Calculated properties

Formula  Space group  Case  Functional  Remark  Result
C  Fd-3m  Ni on C's site, charge -1, spin 3/2, about Td symmetry  PBEsol on HSE06 geometries  -  net spin on all the C atoms 1.78 electrons; net spin on all the Ni atoms 1.22 electrons
monoclinic ZrO2  P21/c  C on O's site next to Mg on Zr's site, charge -1, spin 1/2, on the O site with 3 Zr at a mean 2.09 Å, about C1 symmetry  HSE06  this charge is never the stable one  net spin on all the C atoms 0.60 electrons; net spin on all the Mg atoms 0.00 electrons; net spin on all the O atoms 0.23 electrons; net spin on all the Zr atoms 0.17 electrons
4H-SiC  -  complex of scandium substituting for silicon and a carbon-on-silicon antisite, 4H polytype, Si(h) and Si(k) sites, q = 0, S = 1/2, symmetry ~Cs  HSE06  -  net spin on all the C atoms 0.94 electrons; net spin on all the Sc atoms 0.01 electrons; net spin on all the Si atoms 0.05 electrons